We ran DFT (r2SCAN) on a neutral Y vacancy in a sheet of YSiTe3 (40-atom cell, from the pure elements) and found that its formation energy E_f is 7.03 eV.

We ran SevenNet-l3i5 (machine-learned potential) on a neutral Mg-on-Si antisite (5-fold site) in MgPd4Si3Sr2 (P-4m2) (40-site supercell, all Δμ = 0 relative to the elemental phases) and found that its formation energy E_f is 0.37 eV.

When the Mo6Nb3W(010) surface (P21/m) (thickness t = 4.5 Å) is calculated with HSE12s, the theoretical VBM–CBM gap is 0.00 eV.

We ran MACE-MPA-0 (machine-learned potential) on BeZn2STe2 (P63mc) and found that its atomic volume is 24.1 A^3/atom.